{"compound": "TiSrO3", "space_group": "Amm2, no. 38", "method": "GLLB-SC", "remark": "doubtful", "hole eff. mass (directional harmonic avg.) [m_0]": 1.284}
{"compound": "ZrHfS4", "space_group": "P-3m1, no. 164", "system": "ε_[1-100] = -3%, uniaxial", "method": "PBE+D3(BJ)", "hole eff. mass (directional harmonic avg.) [m_0]": 0.485, "strain-induced change in total energy [meV/atom]": 8.899, "axial stress under uniaxial loading (tensile positive) [GPa]": -4.249}
{"compound": "SrSeO4", "space_group": "F-43m", "method": "PBE", "remark": "doubtful", "hole eff. mass (directional harmonic avg.) [m_0]": 1.984}
{"compound": "Al2LuLaO6", "space_group": "I-42m, no. 121", "system": "(100) plane strained biaxially by +1.2%", "method": "PBEsol", "hole eff. mass (directional harmonic avg.) [m_0]": 0.970, "strain-induced change in total energy [meV/atom]": 3.938, "direction-averaged in-plane stress σ_ip (positive for tension) [GPa]": 4.994}
{"compound": "ZrHf3O8", "space_group": "Pm-3m, no. 221", "method": "LDA", "hole eff. mass (directional harmonic avg.) [m_0]": 0.726}
{"compound": "Ti2SrBaO6", "space_group": "R3m, no. 160", "method": "PBE", "hole eff. mass (directional harmonic avg.) [m_0]": 1.400}
{"compound": "Ga5ScN6", "space_group": "Cm, no. 8", "method": "PBE", "remark": "doubtful", "hole eff. mass (directional harmonic avg.) [m_0]": 1.264}
{"compound": "Ti2PbSrO6", "space_group": "Amm2, no. 38", "system": "(001) plane strained biaxially by -2%", "method": "PBEsol", "hole eff. mass (directional harmonic avg.) [m_0]": 0.937, "strain-induced change in total energy [meV/atom]": 5.982, "direction-averaged in-plane stress σ_ip (positive for tension) [GPa]": -2.776}
{"compound": "Pb7GeO8", "space_group": "Cm", "method": "rev-vdW-DF2", "remark": "doubtful", "hole eff. mass (directional harmonic avg.) [m_0]": 4.288}
{"compound": "In2GeSiO7", "space_group": "Cm, no. 8", "system": "(001) plane strained biaxially by -3%", "method": "r2SCAN", "hole eff. mass (directional harmonic avg.) [m_0]": 1.706}
{"compound": "TiSi4C5", "space_group": "R3m, no. 160", "system": "+2% (0001) biaxial strain, out-of-plane dimension fixed", "method": "mBJ", "remark": "doubtful", "hole eff. mass (directional harmonic avg.) [m_0]": 1.742}
{"compound": "Al2Ga3InN6", "space_group": "Cm, no. 8", "system": "+2% strain along [010], no Poisson relaxation", "method": "rSCAN", "hole eff. mass (directional harmonic avg.) [m_0]": 0.539}